DFT results

revPBE predicts that the (10-10) surface of Nb2C (P-3m1) (5.4 Å film) has a density of states within about 0.2 eV of the Fermi energy of 0.971 states/eV per atom.